Calculated properties

According to PBEsol, PaCuGe (No. 194) has a total magnetic moment per atom of 0.00 μB/atom. At the r²SCAN level, LiMnO$_4$ (No. 63) shows a total magnetic moment per atom of 0.00 μB/atom.